DFT results

rutile tin dioxide, Rh incorporated on the Sn sublattice (Rh_Sn), charge 0, spin 1/2, about D2h symmetry, nucleus: Rh with 6 O at 1.97 to 2.01 Å, part of the defect and with the most spin; PBEsol on HSE06 geometries (remark: transition-metal guests' couplings missed their lab check; the orbital term is left out, and may be large); isotropic ¹⁰³Rh hyperfine coupling a: 24.4 MHz; axial ¹⁰³Rh hyperfine coupling b (A∥ = a + 2b): 20.7 MHz
aluminum nitride (AlN), Sr incorporated on the Al sublattice (Sr_Al), net spin 3 μB at charge +2 and 2 μB at charge +1, in a metastable form at charge +1; HSE06 (remark: the spin is unsure); transition level above valence band (+2/+1): 0.24 eV; transition level below conduction band (+2/+1): 5.35 eV
amorphous In-Ga-Zn-O (In:Ga:Zn = 1:4:1), O atom (bonded to 2 Ga and 2 Zn; 3.76 Å from the defect) at interstitial H (charge +1; as a hydroxyl; nearest metals Zn at 2.5 Å, Ga at 2.5 Å, Ga at 2.6 Å, Zn at 2.6 Å and Ga at 2.7 Å); r2SCAN (remark: not checked against measurements; a learned potential made the glass; without the cell's charged background, about 0.2 eV higher per unit of positive charge; with the core hole its sign may differ); initial-state O 1s binding-energy shift (relative to its element's mean in the defect-free film): 0.59 eV; initial-state O 1s binding-energy shift (relative to the same atom without the defect): 0.06 eV
Al at the Mo/TaN coincidence phase boundary, (110) plane of Mo against the N-terminated (0001) plane of WC-type TaN, one solute atom per 1.05 nm², matched at 15:14 surface cells, rotated by 0.4°, TaN strained by 1.4% and -0.7%; RPBE (remark: the same calculation in r2SCAN missed its lab check; an idealized interface, with no sites tried inside the TaN; the fracture surfaces are metastable); Rice-Wang change in the work of separation per solute atom (negative if embrittling) (solute on the TaN fracture surface): -0.96 eV
Ge-doped diamond (Fd-3m) with [Ge] = 5.5×10²¹ cm⁻³ (3.12 at.% on C sites), periodic array of neutral dopants, at the undoped r2SCAN lattice, no spin-orbit coupling; HSE06 on r2SCAN geometries (remark: not checked against measurements); number of free carriers per dopant in the host's bands: 0.00; calculated band gap of the undoped host: 5.296 eV; calculated gap between the doped cell's filled and empty bands (at the sampled k-points): 4.932 eV
the reaction Al(CH3)3* → Al(CH3)2* + CH3* on Al-terminated γ-TiAl(110) precovered with 3.7 CH3CH(CH3)O per nm², 1.37 nm² cell; optB88-vdW//rev-vdW-DF2 (remark: this method puts whole depositions too far uphill; an adsorbed state may be short-lived; it may split as it lands; the layer rearranges into a higher form than its reference, and a lower one may exist; the search may have missed a lower arrangement of the layer); reaction energy (each species adsorbed separately): -0.93 eV
reconstructed clean m-HfO2(001) surface, subsequently with O exchanged for 2 F (5.7 per nm²), recoil ejection of HfF from the surface, kick along the outward normal to the group HfF as a whole, which has 3 Hf-O and 3 Hf-F bonds to the surface and whose Hf lies 1.69 Å below the highest atom, 1.06 nm² cell at 0 K; r2SCAN (remark: not checked against measurements); frozen-atom removal energy (to take neutral HfF far away with every atom frozen): 20.83 eV
bare monoclinic-phase ZrO2 (-111) substrate, surface Zr atom (bonded to 6 O, and to N of the adsorbate; 1.1 Å below the adsorbate-free surface's top heavy atom; one of 4 alike) beside the adsorbed product of the step Hf(NMe2)3* → Hf(NMe2)2* + NMe2* (earlier: Hf(NMe2)4 dissociates at its bond to NMe2), coverage 0.75 per nm²; r2SCAN+rVV10 (remark: the product may have lower forms); shortest bond length Zr-O: 2.08 Å; longest bond length Zr-O: 2.51 Å; bond length Zr-N (to the adsorbate): 2.13 Å
Ru2Al3 intermetallic in I4/mmm, Os incorporated on the Ru sublattice (Os_Ru), rich limits set by the pure elements or spontaneous vacancies, ignoring other compounds; optB86b-vdW on r2SCAN geometries (remark: not checked against measurements); solution energy (Ru-rich, Os from bulk Os): 0.50 eV; solution energy (Al-rich, Os from bulk Os): -1.17 eV
amorphous In-Ga-Zn-O (In:Ga:Zn = 4:1:1), Zn atom (bonded to 4 O; to 5 O without the defect; 3.96 Å from the defect) at an O vacancy (charge +2; the missing O was bonded to 2 In and 1 Ga; nearest metals In at 2.0 Å, Ga at 2.1 Å, In at 2.7 Å, Zn at 3.1 Å and Ga at 3.1 Å); LAK on r2SCAN geometries (remark: such values missed their lab check; a learned potential made the glass; the sign means little, as η is near 1); quadrupole coupling C_Q of ⁶⁷Zn: -15.4 MHz
adsorbate-free NiAl(110), ordered monolayer of the thiol C6HF5S (R-SH → RS* + ½ H2, R = pentafluorophenyl), 4.33 molecules per nm², 2 per cell; rev-vdW-DF2 (remark: not checked against measurements); reaction energy per molecule (from the uncoated surface and the gas, negative if favourable): -1.25 eV; reaction energy per area (from the uncoated surface and the gas, negative if favourable): -5.4 eV/nm²; work function of the uncoated surface: 4.92 eV
boron arsenide (BAs) in F-43m, under a constant hydrostatic tension of 2 GPa, in tension along [100], other stresses relaxed, stress and strain counted from the hydrostatic state; r2SCAN; stiffness of the softest long-wavelength acoustic wave (at 27.5% tensile strain): 3.4 GPa
the reaction SiH2I2* → SiHI2* + H* on Si-terminated Mo3Si(110) precovered with 3.0 CO per nm², 1.35 nm² cell; harmonic transition-state theory on rev-vdW-DF2 (remark: this method missed its lab check on clean surfaces' barriers; it may split as it lands); log10 of the forward rate constant in s⁻¹ (200 °C): 12.3; log10 of the forward rate constant in s⁻¹ (300 °C): 12.5; log10 of the forward rate constant in s⁻¹ (400 °C): 12.6
Al8SbAs7 in F-43m, Ti incorporated on the Al sublattice (Ti_Al), an ordered alloy, on the 16e site with 4 As neighbours at a mean 2.48 Å; DD-RSH-CAM (remark: this method missed its lab check); lowest stable charge: -1 e
(2×2)-O/Ru(0001), 0.25 ML in hcp hollow sites, band of the in-plane vibration of H bonded to three Ru (the lower in wavenumber of 2 such; one mode per cell) at the reacting site after the step RuCp2 → C10H9Ru* + H* (RuCp2 dissociates at a C-H bond of a ring), 1.0 nm² cell; r2SCAN+rVV10 (remark: not checked against measurements; the product may have lower forms); infrared intensity (per cell, field normal to the surface): 0.1 km/mol
fifth transition state in the aqueous oxidation of the Cd-Te bond of Cd(OH)(H2O)2-TeH (a cluster model of CdTe) by H2O2, 3 further explicit waters, etchant at 1 mol/L, multistep oxidation; at this point: H transfer; ωB97M-V/SMD//B3LYP-D4; Cd-Te Wiberg bond order (bond to the leaving group): 0.28; intrinsic atomic orbital charge on the central Cd: 1.48 e; intrinsic atomic orbital charge on the leaving Te: 0.61 e